With r2SCAN+rVV10 with HSE06 band edges, we obtain for BeO (10-10) [P63mc] with a Hf (0001) [P63/mmc] overlayer, fit 3 (remark: this method failed a lab check: a barrier's change between two metals on one substrate) an electron barrier of 4.53 eV and a hole barrier of 5.06 eV.
With r2SCAN+rVV10 with HSE06 band edges, we obtain for the TeO2 (100) [P41212]/RbYS2 (11-20) [R-3m] interface a valence offset (film less substrate) of -0.795 eV and a conduction offset (film less substrate) of 0.109 eV.